First-principles data

Formula & Space group & Method & E$_{form}$ [eV per atom] & observed \\
\hline
sodium cobalt titanium oxide Na₂CoTiO₄ & P2/c, no. 13 & r²SCAN & -2.3 & - \\
LuBaRbF$_6$ & P$\bar{6}$ & r²SCAN & -4.0 & - \\
CsTiBr3 & P63/mmc & r²SCAN & -1.7 & - \\
AlLi$_3$F$_6$ & R3 & GGA-PBE & -3.2 & AlLi3F6 (B): formation enthalpy = -808.7 kcal/mol (298 K) \\
Y3Ru2Si3 & Cmcm & r²SCAN & -0.9 & - \\
TlKTe & P6$_3$/mmc & r²SCAN & -0.8 & - \\
Ta$_2$LaO$_6$ & Fm$\bar{3}$m & r²SCAN & -3.2 & - \\
TmMnCo2Si2 & Pmn21 & r²SCAN & -0.6 & - \\
Zr$_3$Ni$_5$Te$_6$ & P1 & r²SCAN+rVV10 & -0.7 & - \\
Ag2PdI6 & P-31m & r²SCAN+rVV10 & -0.2 & - \\
ScWB4 & Immm & GGA-PBE & -0.7 & - \\
BaCu6P2 & I4/mmm & r²SCAN+rVV10 & -0.4 & - \\
CsNbBr6 & R-3 & GGA-PBE & -1.2 & - \\
Tl3NbS4 & I-43m & r²SCAN & -0.8 & - \\
FeCl$_4$ & P2/m & r²SCAN+rVV10 & -0.8 & - \\
ThS$_2$I$_2$ & C2/m & r²SCAN+rVV10 & -1.4 & - \\